Calculated properties

surface reaction RhCl(PF3)2(ads) → RhCl(PF3)(ads) + PF3(ads) on NH-covered Rh(111) (5.7 NH per nm²), surface cell area 1.57 nm²; harmonic transition-state theory on RPBE//rev-vdW-DF2 (remark: the barrier may be too high, as the path starts above the reactants' lowest state; an earlier saddle may be higher; may be too fast, as any rise to the separated fragments isn't counted); log10 of the forward rate constant in s⁻¹ (200 °C): 2.3; log10 of the forward rate constant in s⁻¹ (300 °C): 4.0; log10 of the forward rate constant in s⁻¹ (400 °C): 5.2; log10 of the reaction probability per collision from the gas (300 °C, if the layer doesn't block it): -3.7
the reaction SiCl2CH3* → SiClCH3* + Cl* on Ru(0001); harmonic transition-state theory on rev-vdW-DF2 (remark: this method missed its lab check on barriers); log10 of the forward rate constant in s⁻¹ (200 °C): 11.4; log10 of the forward rate constant in s⁻¹ (300 °C): 11.6; log10 of the forward rate constant in s⁻¹ (400 °C): 11.7; log10 of the backward rate constant in s⁻¹ (300 °C, per site at unit coverages): 4.5
bond scission of adsorbed CO2 that gives CO* and O* on molybdenum (321); harmonic transition-state theory on rev-vdW-DF2 (remark: this method missed its lab check on barriers); log10 of the forward rate constant in s⁻¹ (200 °C): 8.7; log10 of the forward rate constant in s⁻¹ (300 °C): 9.5; log10 of the forward rate constant in s⁻¹ (400 °C): 10.0; log10 of the backward rate constant in s⁻¹ (300 °C, per site at unit coverages): -2.0; log10 of the reaction probability per collision from the gas (300 °C): 0.0
reaction Ir(cod)(Cp)* + H* → Ir(cod)* + CpH* on Ir(111), cod: 1,5-cyclooctadiene; harmonic transition-state theory on rev-vdW-DF2 (remark: this method missed its lab check on barriers; the path may rise further; only an estimate, as no saddle converged); log10 of the forward rate constant in s⁻¹ (200 °C, per site at unit coverages): -0.7; log10 of the forward rate constant in s⁻¹ (300 °C, per site at unit coverages): 1.6; log10 of the forward rate constant in s⁻¹ (400 °C, per site at unit coverages): 3.3; log10 of the backward rate constant in s⁻¹ (300 °C, per site at unit coverages): -18.6